## HfZrO4 (space group P21), Pt on Hf's site, an ordered alloy
DD-RSH-CAM results
distance from the Pt atom to its nearest neighbour, O (charge +2): 1.94 Å
displacement of the Pt atom from the lattice site (charge +2): 0.40 Å
distance from the Pt atom to its nearest neighbour, O (charge +1): 1.96 Å
displacement of the Pt atom from the lattice site (charge +1): 0.38 Å
distance from the Pt atom to its nearest neighbour, O (charge 0): 1.98 Å
displacement of the Pt atom from the lattice site (charge 0): 0.34 Å

## orthorhombic O₃PbZr, interstitial Pt atom (Ptᵢ)
r2SCAN results
distance from the Pt atom to its nearest neighbour, O (charge +4): 2.05 Å
distance from the Pt atom to its nearest neighbour, O (charge +3): 2.04 Å
distance from the Pt atom to its nearest neighbour, O (charge +2): 2.04 Å
distance from the Pt atom to its nearest neighbour, O (charge 0): 2.05 Å
distance from the Pt atom to its nearest neighbour, O (charge -2): 2.44 Å
distance from the Pt atom to its nearest neighbour, Pb (charge -4): 2.59 Å